Simulation summary

Formula	Symmetry	Case	Method	Remark	Result
HgCd4O5(100) slab	I4/m, No. 87	terminated by a half layer of HgO over CdO	r²SCAN	-	mean in-plane tensile surface stress 1.4 N/m
Cs2CrH4F10(011) slab	P21/c, No. 14	terminated by HF (out of HF2) over F (out of HF2) and CsH2F	r2SCAN+U	-	energy of occupied surface states above the valence band maximum 0.37 eV; mean in-plane tensile surface stress 0.1 N/m
scheelite SrWO4	I41/a	(112) surface, ending in O over O	r²SCAN	-	Δz of surface O (positive away from the slab center) -0.06 Å
wurtzite aluminum nitride	-	W_i diffusion, q=+2, unpaired electrons: 2	RPA+ on HSE06's orbitals	this method missed its lab check	(0 0 1) in-plane migration barrier 2.13 eV